Relaxed structures from a DFT study of interstitial Cu at the As core of the 30° Shockley partial in AlAs (F-43m)

They can include metastable forms and reference structures, such as a clean host or a free molecule. Learned potentials proposed many of the starting structures, and made any amorphous part.

The defect in the dipole's cell (Al288As288Cu, charge -1), relaxed in r2SCAN:
577
Lattice="21.4726 -19.6914 0.9582 20.3661 19.6914 -0.876 0 0 16.0645" pbc="T T T"
As 12.514 9.418 -0.379
Al 14.85 10.229 -0.255
Al 28.774 10.261 -0.308
As 17.218 6.141 -0.208
As 24.191 6.137 -0.176
Al 19.542 6.953 -0.174
Al 26.502 6.957 -0.23
As 19.518 9.413 -0.186
As 26.471 9.415 -0.231
Al 21.839 10.231 -0.18
As 14.877 12.693 -0.228
Al 17.21 13.509 -0.152
Al 24.163 13.514 -0.171
Al 24.26 3.68 -0.121
As 21.845 12.691 -0.142
As 17.274 15.968 -0.061
As 24.199 15.975 -0.093
Al 15.169 0.407 0.049
Al 19.607 16.804 -0.038
As 12.89 -0.426 0.111
Al 26.909 -2.861 0.221
Al 12.971 -2.884 0.275
As 29.342 -6.953 0.38
As 31.691 -3.599 0.369
Al 10.721 -6.192 0.489
Al 31.671 -6.084 0.472
As 10.696 -3.752 0.507
As 8.402 -6.986 0.603
Al 6.147 -2.881 0.724
Cu 9.488 -0.51 0.727
Al 34.045 -2.821 0.827
As 6.273 -0.411 0.857
Al 3.99 0.429 0.952
As 41.263 -0.424 1.07
Al 38.968 0.411 1.133
As 34.206 -0.377 1.228
As 4.239 2.884 1.206
Al 6.594 3.691 1.268
As 6.653 6.154 1.366
Al 34.543 3.749 1.478
As 34.586 6.197 1.512
Al 9.002 6.932 1.545
As 32.235 3.022 1.635
Al 11.346 10.264 1.606
As 11.416 2.808 1.661
As 13.701 6.127 1.706
Al 29.955 7.016 1.658
As 29.939 9.461 1.678
Al 13.746 3.66 1.781
Al 27.724 3.686 1.827
As 20.71 6.135 1.841
As 27.664 6.147 1.77
Al 16.033 6.948 1.787
Al 23.027 6.952 1.832
As 16.021 9.411 1.765
As 22.996 9.409 1.824
Al 18.35 10.228 1.819
Al 25.311 10.226 1.786
As 25.303 12.681 1.824
As 30.079 -0.43 1.917
As 18.462 2.862 1.886
As 25.422 2.861 1.891
Al 20.778 3.678 1.899
As 18.366 12.689 1.857
Al 20.691 13.512 1.875
Al 23.066 16.811 1.939
As 23.26 -0.421 2.033
Al 18.615 0.408 2.037
Al 25.564 0.404 2.001
As 20.744 15.972 1.961
As 16.32 -0.418 2.075
Al 11.654 0.381 2.096
As 18.755 -16.818 2.21
Al 21.071 -15.987 2.172
As 21.142 -13.526 2.248
Al 21.14 -6.148 2.247
As 21.083 -3.691 2.175
Al 16.43 -2.873 2.199
Al 23.398 -2.875 2.179
Al 16.527 -12.689 2.308
Al 23.466 -12.706 2.255
As 16.533 -10.235 2.331
As 23.491 -10.245 2.281
Al 18.845 -9.42 2.285
Al 25.819 -9.431 2.323
As 18.825 -6.964 2.264
As 25.812 -6.97 2.294
Al 14.18 -6.156 2.342
As 14.131 -3.701 2.284
As 28.098 -3.69 2.269
Al 30.421 -2.832 2.305
Al 32.209 0.67 2.302
Al 28.141 -6.149 2.364
As 30.496 -10.279 2.464
Al 11.894 -9.439 2.454
As 11.879 -6.992 2.48
As 32.839 -6.947 2.511
Al 7.246 -6.19 2.632
Al 9.552 -2.937 2.566
Al 35.183 -6.16 2.727
As 7.251 -3.745 2.706
As 35.238 -3.699 2.816
Al 37.592 -2.887 2.912
Al 7.431 0.43 2.898
As 2.851 -0.415 2.959
Al 0.556 0.417 3.022
As 9.61 -0.555 3.057
As 37.81 -0.433 3.118
Al 35.511 0.371 3.218
As 7.769 2.861 3.283
As 35.662 2.853 3.445
Al 33.432 6.999 3.538
Al 10.158 3.579 3.6
As 10.173 6.071 3.586
As 12.511 9.412 3.637
Al 31.142 3.827 3.675
As 31.102 6.26 3.663
Al 12.503 6.932 3.689
Al 28.78 10.245 3.706
As 14.953 2.846 3.823
As 28.888 2.86 3.823
As 17.214 6.134 3.808
As 24.193 6.136 3.838
Al 19.538 6.949 3.842
Al 26.503 6.959 3.783
As 19.515 9.408 3.829
As 26.472 9.414 3.783
Al 14.845 10.23 3.761
Al 21.837 10.228 3.836
As 14.868 12.697 3.79
Al 24.16 13.511 3.847
As 21.951 2.858 3.916
Al 17.275 3.675 3.876
Al 24.257 3.679 3.892
As 21.843 12.687 3.874
Al 17.202 13.509 3.867
As 24.199 15.972 3.928
As 19.801 -0.418 4.043
As 26.691 -0.421 4.042
Al 22.097 0.403 4.028
Al 28.994 0.382 3.962
As 17.257 15.97 3.963
Al 19.589 16.805 3.981
Al 15.152 0.394 4.078
As 22.218 -16.811 4.173
Al 17.597 -15.996 4.232
Al 24.55 -15.984 4.179
As 17.609 -3.697 4.203
As 24.578 -3.697 4.209
Al 19.914 -2.873 4.173
Al 26.899 -2.869 4.244
As 12.86 -0.436 4.153
As 17.668 -13.531 4.3
As 24.625 -13.522 4.264
Al 19.982 -12.707 4.263
Al 26.961 -12.709 4.327
As 20.002 -10.245 4.289
As 26.995 -10.242 4.345
Al 15.374 -9.427 4.349
Al 22.322 -9.427 4.286
As 15.355 -6.974 4.334
As 22.308 -6.968 4.263
Al 17.662 -6.152 4.273
Al 24.632 -6.154 4.288
Al 12.976 -2.891 4.302
As 13.068 -10.25 4.434
Al 29.331 -9.427 4.448
As 29.344 -6.949 4.396
As 31.704 -3.59 4.38
Al 10.724 -6.21 4.518
Al 31.674 -6.08 4.485
As 8.404 -7 4.619
As 10.702 -3.768 4.551
Al 6.147 -2.884 4.744
Al 34.081 -2.852 4.829
As 6.283 -0.417 4.902
Al 32.277 0.668 4.89
Al 4 0.425 4.991
As 41.213 -0.421 5.09
Al 38.916 0.411 5.164
As 4.237 2.883 5.228
As 34.413 -0.444 5.261
Al 6.591 3.689 5.287
As 6.651 6.152 5.386
Al 34.565 3.752 5.476
As 34.593 6.199 5.527
Al 9 6.932 5.559
Al 11.344 10.264 5.62
As 11.39 2.769 5.682
As 32.277 2.999 5.655
As 13.691 6.109 5.721
Al 29.95 7.015 5.69
As 29.939 9.456 5.702
Al 13.733 3.637 5.795
Al 27.715 3.687 5.816
As 27.659 6.146 5.784
Al 16.025 6.938 5.801
Al 23.029 6.949 5.846
As 16.016 9.402 5.778
As 22.994 9.405 5.84
Al 18.346 10.221 5.834
Al 25.309 10.218 5.802
As 25.297 12.671 5.841
As 18.47 2.862 5.899
As 25.414 2.86 5.904
Al 20.784 3.678 5.914
As 20.712 6.135 5.855
As 18.362 12.682 5.87
Al 20.685 13.507 5.889
As 30.274 -0.364 5.961
Al 18.651 0.409 6.04
Al 25.533 0.402 6.031
As 20.733 15.967 5.972
Al 23.05 16.808 5.95
As 16.37 -0.427 6.063
As 23.239 -0.424 6.059
As 18.739 -16.817 6.228
Al 21.059 -15.986 6.189
As 21.081 -3.694 6.195
Al 16.455 -2.883 6.209
Al 23.395 -2.877 6.198
Al 11.656 0.349 6.185
As 21.137 -13.524 6.264
Al 16.532 -12.688 6.323
Al 23.461 -12.701 6.272
As 16.534 -10.234 6.35
As 23.491 -10.239 6.298
Al 18.846 -9.421 6.302
Al 25.821 -9.424 6.343
As 18.825 -6.965 6.284
As 25.82 -6.961 6.311
Al 21.14 -6.15 6.265
As 14.164 -3.726 6.285
As 28.122 -3.668 6.282
Al 30.45 -2.795 6.317
Al 14.198 -6.179 6.352
Al 28.15 -6.133 6.379
As 30.494 -10.279 6.479
Al 11.906 -9.483 6.462
As 11.909 -7.05 6.471
As 32.835 -6.947 6.528
Al 7.241 -6.212 6.646
Al 9.554 -3.032 6.623
As 7.235 -3.767 6.728
Al 35.177 -6.16 6.753
As 35.223 -3.698 6.857
Al 37.573 -2.88 6.938
As 2.811 -0.417 6.961
Al 0.531 0.423 7.023
Al 7.348 0.427 6.975
As 9.536 -0.618 7.226
As 37.756 -0.42 7.17
Al 35.459 0.435 7.303
As 7.772 2.852 7.305
As 35.657 2.893 7.476
Al 10.166 3.591 7.619
As 10.171 6.077 7.6
Al 33.432 6.986 7.559
Al 31.12 3.758 7.668
As 31.112 6.208 7.671
Al 12.504 6.934 7.702
As 12.51 9.413 7.651
Al 28.773 10.24 7.723
As 14.968 2.853 7.832
As 28.852 2.883 7.831
As 17.218 6.139 7.822
Al 26.501 6.949 7.802
As 19.514 9.409 7.845
As 26.468 9.405 7.8
Al 14.847 10.225 7.776
As 14.872 12.689 7.803
Al 29.027 0.434 7.914
As 21.953 2.858 7.935
Al 17.286 3.682 7.886
Al 24.261 3.678 7.911
As 24.19 6.134 7.856
Al 19.542 6.951 7.857
Al 21.835 10.225 7.852
As 21.836 12.684 7.889
Al 17.205 13.506 7.88
Al 24.152 13.503 7.861
As 24.173 15.961 7.939
As 26.727 -0.412 8.032
As 17.263 15.965 7.971
Al 19.593 16.803 7.996
As 12.989 -0.467 8.105
As 19.79 -0.418 8.074
Al 15.237 0.407 8.053
Al 22.088 0.402 8.057
As 22.211 -16.808 8.187
Al 24.544 -15.978 8.196
As 17.61 -3.698 8.228
As 24.584 -3.69 8.224
Al 19.914 -2.873 8.194
Al 17.6 -15.987 8.256
As 17.667 -13.524 8.321
As 24.622 -13.518 8.279
Al 19.982 -12.702 8.282
Al 26.96 -12.714 8.348
As 20.003 -10.242 8.308
Al 22.323 -9.424 8.304
As 22.311 -6.964 8.281
Al 17.662 -6.154 8.295
Al 24.635 -6.149 8.304
Al 13.022 -2.928 8.3
Al 26.908 -2.862 8.253
As 26.993 -10.246 8.363
Al 15.371 -9.433 8.37
As 15.354 -6.978 8.36
As 29.341 -6.952 8.413
As 31.69 -3.599 8.401
As 13.063 -10.26 8.464
Al 29.329 -9.429 8.464
Al 10.752 -6.314 8.501
Al 31.67 -6.083 8.503
As 10.785 -3.904 8.505
As 8.405 -7.011 8.632
Al 6.111 -2.897 8.754
Al 34.044 -2.821 8.86
As 6.144 -0.427 8.911
Al 3.902 0.443 9.004
As 41.234 -0.425 9.106
Al 38.948 0.412 9.166
As 4.23 2.888 9.245
As 34.208 -0.377 9.26
Al 6.6 3.674 9.314
As 6.652 6.141 9.407
Al 34.543 3.748 9.515
As 34.585 6.196 9.556
Al 9 6.929 9.578
Al 11.345 10.263 9.637
As 11.443 2.814 9.681
As 32.234 3.021 9.669
As 13.707 6.135 9.734
Al 29.955 7.009 9.692
As 29.941 9.452 9.712
As 9.596 -0.622 9.786
Al 13.766 3.673 9.806
As 27.663 6.144 9.804
Al 16.039 6.952 9.817
As 16.022 9.413 9.796
Al 25.312 10.224 9.817
As 18.466 2.863 9.916
As 25.421 2.86 9.925
Al 20.781 3.679 9.93
Al 27.724 3.683 9.861
As 20.712 6.136 9.872
Al 23.028 6.951 9.864
As 22.996 9.408 9.855
Al 18.35 10.228 9.852
As 18.363 12.688 9.889
As 25.304 12.679 9.851
Al 20.686 13.509 9.908
As 30.079 -0.43 9.951
Al 11.797 0.392 10.041
Al 25.565 0.403 10.037
As 20.731 15.968 9.993
Al 23.05 16.805 9.971
As 16.34 -0.419 10.101
As 23.261 -0.42 10.073
Al 18.63 0.41 10.07
As 18.746 -16.816 10.245
Al 21.06 -15.983 10.207
As 21.085 -3.691 10.214
Al 16.45 -2.876 10.231
Al 23.4 -2.875 10.215
As 21.137 -13.522 10.282
Al 16.526 -12.69 10.344
Al 23.46 -12.702 10.291
As 23.488 -10.241 10.315
Al 18.845 -9.421 10.321
As 18.826 -6.964 10.305
As 25.811 -6.968 10.328
Al 21.141 -6.148 10.283
As 14.158 -3.717 10.321
As 28.098 -3.69 10.302
Al 30.42 -2.831 10.338
Al 32.211 0.669 10.336
As 16.532 -10.235 10.371
Al 25.817 -9.429 10.359
Al 14.192 -6.173 10.375
Al 28.14 -6.148 10.397
Al 9.579 -3.023 10.434
As 30.494 -10.281 10.495
Al 11.904 -9.471 10.494
As 11.9 -7.034 10.516
As 32.838 -6.948 10.543
Al 7.248 -6.196 10.655
As 7.258 -3.746 10.716
Al 35.182 -6.161 10.76
As 35.235 -3.7 10.849
Al 7.494 0.392 10.812
Al 37.589 -2.888 10.947
As 2.791 -0.421 10.996
Al 0.515 0.423 11.061
As 37.806 -0.433 11.158
Al 35.508 0.37 11.255
As 7.825 2.814 11.306
As 35.66 2.852 11.483
Al 10.2 3.589 11.63
As 10.182 6.076 11.613
Al 33.431 7.006 11.583
Al 31.143 3.828 11.71
As 31.102 6.262 11.699
Al 12.512 6.94 11.719
As 12.514 9.418 11.668
Al 28.781 10.252 11.735
As 17.219 6.139 11.84
Al 26.504 6.962 11.816
As 26.473 9.418 11.815
Al 14.848 10.234 11.793
As 14.869 12.7 11.822
As 14.96 2.861 11.852
As 21.949 2.859 11.95
As 28.888 2.862 11.858
Al 17.284 3.68 11.906
Al 24.256 3.68 11.925
As 24.193 6.138 11.87
Al 19.543 6.952 11.874
As 19.519 9.411 11.861
Al 21.84 10.23 11.868
As 21.847 12.689 11.904
Al 17.203 13.511 11.901
Al 24.165 13.513 11.874
As 24.209 15.974 11.947
Al 28.995 0.383 11.996
As 17.258 15.971 11.997
Al 19.59 16.805 12.017
As 12.842 -0.432 12.129
As 19.79 -0.416 12.088
As 26.693 -0.421 12.077
Al 15.138 0.409 12.071
Al 22.09 0.404 12.067
As 22.21 -16.808 12.205
Al 24.545 -15.979 12.216
As 17.606 -3.692 12.248
As 24.578 -3.695 12.244
Al 19.912 -2.872 12.211
Al 17.593 -15.995 12.268
As 17.667 -13.53 12.337
As 24.622 -13.518 12.298
Al 19.981 -12.706 12.299
As 20.002 -10.244 12.326
Al 22.321 -9.426 12.321
As 22.309 -6.967 12.299
Al 24.632 -6.152 12.322
Al 17.66 -6.148 12.312
Al 12.973 -2.89 12.308
Al 26.899 -2.868 12.278
Al 26.96 -12.712 12.363
As 26.995 -10.244 12.377
Al 15.373 -9.422 12.389
As 15.352 -6.969 12.381
As 29.345 -6.95 12.428
As 31.704 -3.591 12.413
As 13.065 -10.242 12.491
Al 29.331 -9.428 12.48
Al 10.716 -6.184 12.504
Al 31.674 -6.081 12.518
As 10.688 -3.731 12.494
As 8.403 -6.992 12.646
Al 6.159 -2.877 12.763
Al 34.081 -2.853 12.864
As 6.316 -0.41 12.85
Al 32.279 0.669 12.925
Al 4.021 0.421 12.964
As 41.209 -0.422 13.14
Al 38.913 0.411 13.206
As 4.252 2.877 13.247
As 34.413 -0.446 13.298
Al 6.615 3.664 13.307
As 6.661 6.135 13.408
Al 34.565 3.754 13.513
As 34.594 6.202 13.566
Al 9.005 6.928 13.59
As 11.434 2.827 13.713
As 32.277 3 13.689
Al 29.951 7.028 13.723
As 29.937 9.472 13.736
Al 11.346 10.264 13.653
Al 13.76 3.676 13.831
Al 27.715 3.692 13.849
As 13.708 6.138 13.754
As 27.661 6.153 13.817
Al 16.039 6.954 13.834
As 16.025 9.415 13.81
Al 25.311 10.225 13.835
As 18.463 2.863 13.934
As 25.414 2.862 13.937
Al 20.78 3.677 13.948
As 20.712 6.135 13.889
Al 23.029 6.951 13.879
As 22.997 9.408 13.872
Al 18.354 10.229 13.867
As 18.371 12.689 13.902
As 25.302 12.68 13.871
Al 20.695 13.513 13.921
As 30.275 -0.364 13.994
As 20.751 15.973 14.003
Al 23.074 16.812 13.978
As 16.308 -0.413 14.099
As 23.237 -0.423 14.094
Al 11.723 0.411 14.146
Al 18.609 0.408 14.074
Al 25.532 0.405 14.064
Al 21.058 -15.986 14.224
As 21.079 -3.692 14.232
Al 16.427 -2.869 14.242
Al 23.394 -2.876 14.232
As 18.739 -16.817 14.261
As 21.137 -13.524 14.298
Al 23.461 -12.701 14.307
As 23.492 -10.239 14.331
Al 18.846 -9.419 14.338
As 18.823 -6.962 14.321
As 25.821 -6.96 14.343
Al 21.138 -6.148 14.3
As 14.127 -3.697 14.324
As 28.124 -3.668 14.314
Al 16.532 -12.685 14.359
As 16.534 -10.231 14.387
Al 25.821 -9.423 14.374
Al 14.177 -6.153 14.387
Al 28.152 -6.134 14.412
Al 30.451 -2.795 14.35
As 30.497 -10.282 14.51
Al 11.89 -9.425 14.501
As 11.87 -6.974 14.511
As 9.562 -0.565 14.456
As 32.836 -6.947 14.56
Al 9.553 -2.965 14.563
Al 7.244 -6.192 14.675
As 7.248 -3.749 14.748
Al 35.179 -6.159 14.786
As 35.225 -3.698 14.891
Al 7.442 0.436 14.92
Al 37.576 -2.88 14.973
As 2.868 -0.413 14.974
Al 0.572 0.418 15.052
As 37.759 -0.421 15.211
Al 35.461 0.433 15.339
As 7.79 2.857 15.334
As 35.66 2.891 15.508
As 10.177 6.081 15.633
Al 33.427 7.005 15.588
Al 10.176 3.594 15.653
Al 31.12 3.764 15.7
As 31.111 6.215 15.702
Al 12.508 6.94 15.738
Al 29.028 0.436 15.945
As 14.961 2.859 15.873
As 28.853 2.886 15.862
Al 17.281 3.683 15.924
As 21.95 2.859 15.968
As 19.771 -0.416 16.101
As 26.728 -0.411 16.062
Al 22.075 0.402 16.086
As 22.223 -16.811 16.214
Al 24.557 -15.986 16.219
Al 19.901 -2.871 16.225
Al 17.603 -15.988 16.289
As 24.628 -13.524 16.308
Al 19.984 -12.704 16.315
As 20.006 -10.243 16.34
Al 22.325 -9.424 16.336
As 22.313 -6.965 16.313
Al 17.651 -6.146 16.325
Al 24.636 -6.149 16.335
As 17.592 -3.69 16.257
As 24.586 -3.691 16.256
As 17.67 -13.525 16.353
Al 26.966 -12.717 16.368
As 26.996 -10.248 16.389
Al 15.365 -9.42 16.401
As 15.34 -6.964 16.389
As 13.053 -10.233 16.492
Al 29.331 -9.431 16.495
